Calculations on the gas-phase dissociative ionization e⁻ + Si(tBu)F3 → SiF3 + tBu⁺ + 2 e⁻ with r2SCAN-D4//ωB97X-D3(BJ) (remark: not checked against measurements) yield a thermochemical onset at 0 K of 10.31 eV.

Calculations on dissociative electron capture by gaseous InH3(CO) to form the InH3⁻ anion and neutral CO with ωB97M-V//ωB97X-D3(BJ) (remark: not checked against measurements) yield a thermochemical onset at 0 K of -0.29 eV.

With r2SCAN-D4//ωB97X-D3(BJ), we obtain for the gas-phase ion-pair formation e⁻ + AlMe2(OMe) → AlMe(OMe)⁺ + CH3⁻ + e⁻ (remark: not checked against measurements) a thermochemical onset at 0 K of 9.90 eV.

Calculations on the gas-phase electron-impact dissociative ionization FSO3H + e⁻ → H⁺ + OSFO2 + 2e⁻ (parent molecule: fluorosulfonic acid) with ωB97M-V//ωB97X-D3(BJ) (remark: not checked against measurements) yield a thermochemical onset at 0 K of 18.15 eV.

Calculations on the gas-phase dipolar dissociation e⁻ + GaH2(AsH3) → GaH2⁻ + AsH3⁺ + e⁻ with B2GP-PLYP-D3(BJ)//ωB97X-D3(BJ) (remark: not checked against measurements) yield a thermochemical onset at 0 K of 8.97 eV.

With PBE0-D3(BJ)//ωB97X-D3(BJ), we obtain for the gas-phase dissociative ionization e⁻ + TaI3 → TaI2⁺ + I + 2 e⁻ (remark: not checked against measurements; includes a large, rough spin-orbit shift; a ground state's spin is unsure) a thermochemical onset at 0 K of 10.72 eV.

With CCSD(T)//ωB97X-D3(BJ), we obtain for O⁻ production by DEA to gas-phase NO3 with NO2 as the neutral fragment (parent molecule: the neutral radical of the nitrato ligand) (remark: not checked against measurements) a thermochemical onset at 0 K of 0.58 eV.

With ωB97M-V//ωB97X-D3(BJ), we obtain for the electron-induced breakup of a free Ga(CF3) molecule into atomic gallium, the CF3⁺ cation and 2 outgoing electrons (remark: not checked against measurements) a thermochemical onset at 0 K of 11.75 eV.

With ωB97M-V//ωB97X-D3(BJ), we obtain for the gas-phase dissociative ionization e⁻ + ScCl3(OH2) → ScCl2(OH2) + Cl⁺ + 2 e⁻ (remark: not checked against measurements) a thermochemical onset at 0 K of 18.11 eV.

With ωB97M-V//ωB97X-D3(BJ), we obtain for the gas-phase dissociative ionization e⁻ + HfPhCl3 → HfPhCl2 + Cl⁺ + 2 e⁻ (remark: not checked against measurements) a thermochemical onset at 0 K of 18.38 eV.

Calculations on the gas-phase dissociative electron attachment e⁻ + SiOF2 → SiOF + F⁻ with CCSD(T)//ωB97X-D3(BJ) (remark: not checked against measurements) yield a thermochemical onset at 0 K of 2.89 eV.

Calculations on the gas-phase dissociative ionization e⁻ + MoOF2 → MoOF⁺ + F + 2 e⁻ with B2GP-PLYP-D3(BJ)//ωB97X-D3(BJ) (remark: not checked against measurements) yield a thermochemical onset at 0 K of 13.96 eV.

With r2SCAN-D4//ωB97X-D3(BJ), we obtain for the gas-phase dissociative electron attachment e⁻ + MoO2MeCl → Mo(O)MeCl⁻ + O (remark: not checked against measurements) a thermochemical onset at 0 K of 5.33 eV.

Calculations on the gas-phase DI process e⁻ + V(NH2)4 → 2e⁻ + V(NH2)3⁺ + NH2 with PBE0-D3(BJ)//ωB97X-D3(BJ) (remark: not checked against measurements) yield a thermochemical onset at 0 K of 10.09 eV.

Calculations on dissociative electron capture by gaseous NbCl5(AsH3) to form the NbCl5⁻ anion and neutral AsH3 with PBE0-D3(BJ)//ωB97X-D3(BJ) (remark: not checked against measurements) yield a thermochemical onset at 0 K of -2.68 eV.

With B2GP-PLYP-D3(BJ)//ωB97X-D3(BJ), we obtain for the gas-phase dissociative ionization e⁻ + Zr(NEtMe)4 → Zr(NEtMe)3 + NEtMe⁺ (rearranged) + 2 e⁻ (remark: not checked against measurements) a thermochemical onset at 0 K of 9.11 eV.